Within HSE06 hybrid DFT, C2GaPTi4 in P-6m2, No. 187 is found to have a DOS within ~0.2 eV of EF of 0.382 states/eV per atom.

Within HSE06 hybrid DFT, GaMg6NTl in F-43m, No. 216 is found to have an E_f of -0.23 eV per atom.

Within rVV10, Bi2MgTe4 in R-3m, No. 166 (shear strain of +3.6% between the [0001] and [1-100] directions) is found to have a strain energy per atom of 3.125 meV per atom and a τ of 0.841 GPa.

As2O2Se3Sr2 in C2/m, No. 12 was studied in AK13, where its one-third of the trace of the high-frequency dielectric tensor equals 9.730 and its long-wavelength index of refraction (isotropic average) equals 3.119.

Ag2MgSe4Sn in I-42m, No. 121 (+1% biaxial strain in (100), no Poisson relaxation) was studied in HSEsol, where its theoretical minimum direct energy gap equals 0.951 eV, its strain energy per atom equals 1.789 meV per atom and its average in-plane stress (tensile positive) equals 1.056 GPa.

AlN4Sc2Y in Cmmm, No. 65 (+3.6% biaxial strain in (010), no Poisson relaxation) was studied in DFT (PBEsol), where its strain energy per atom equals 38.59 meV per atom and its average in-plane stress (tensile positive) equals 13.80 GPa.

Within MN15-L, AlLaTe2 in Pm, No. 6 (-2.4% uniaxial strain parallel to [001]) is found to have a theoretical E_gap of 0.62 eV.

AlO2Pd in R-3m, No. 166 was studied in HSE06 hybrid DFT, where its DOS within ~0.2 eV of EF equals 0.074 states/eV per atom, its Voigt–Reuss–Hill shear modulus equals 108.4 GPa, its E_VRH equals 277.2 GPa, its single-crystal elastic constant C11 equals 355.0 GPa, its single-crystal elastic constant C12 equals 107.6 GPa and its single-crystal elastic constant C13 equals 82.51 GPa.